HSE12s+SOC run on LaAu5Zn (I-4m2) finished: theoretical bandgap energy = 0.00 eV